Calculated properties

1. MnC₆H₂O₄N₂·2H₂O(110) surface in P1̄, No. 2: r²SCAN surface energy σ 0.20 J/m²
2. Pb₂ZrTiO₆(110) surface in I4mm, No. 107: r²SCAN surface energy σ 0.90 J/m²
3. Sc₃BO₆(110) surface in Cmc2₁, No. 36: r²SCAN surface energy σ 1.40 J/m²
4. ZnTiNb₂O₈(111̄) surface in P2, No. 3: r2SCAN+rVV10 surface energy σ 1.27 J/m²
5. KBaCu₂Te₄(112) surface in I4mm, No. 107: PBEsol surface energy σ 0.38 J/m²
6. CuCdGaS3 in C2221, (130) surface: r2SCAN+rVV10 surface energy σ 0.65 J/m²
7. rock-salt PbTe in Fm-3m, (210) surface: r²SCAN surface energy σ 0.29 J/m²
8. HfTaRe(010) surface in Imma, No. 74: r²SCAN surface energy σ 3.10 J/m²